Simulation summary

| Crystal | Functional | Remark | Binding energy Eb (energy cost of separating the pair) for neutral pair from neutral constituents [eV] |
|---|---|---|---|
| pair of C-on-S defects facing each other across a suspended 2H-MoS2 monolayer | HSE06 | not checked against measurements | 0.47 |